First-principles data

transition-state theory on rev-vdW-DF2//r2SCAN+rVV10 (no better than guessing on published processes) run on clean Cu(111) vs. amorphous HfO2 with 6.7 OH/nm², initial uptake of MoO2Cl2 after the inhibitor acetylacetone (enol) (100 Pa; a layer with a one-molecule gap in each cell wherever it stays), precursor at 10 Pa (remark: this method missed its lab check on sticking probabilities; first steps on ideal surfaces, not a film's selectivity; one patch of a glass that a learned potential made; the limits are for a further step that takes 1 s or no time; this approach missed its lab check on selectivity; uptake on Cu(111) may be too high; uptake on HfO2 is rough) finished: lower bound on log10(r_uptake on Cu(111) / r_uptake on HfO2) at 250 °C = -5.1, upper limit of log10(R_Cu(111)/R_HfO2) for uptake at 250 °C = 0.9